Formula  Symmetry  Case  Method  Remark  Result
K₂Na₂SiCN₄  Cm, monoclinic  -  PET-OMat-S (machine-learned potential)  doubtful: the cell and its end members may not have kept one structure  energy of mixing from K4SiCN4 and Na4SiCN4 in the C2/m structure 43.89 meV/atom
Ir₂NiSi₆  P3̄m1, trigonal  fixed Co₂NiSi₆ cell  r²SCAN  -  phonon-limited resistivity at 300 K 15 μΩ cm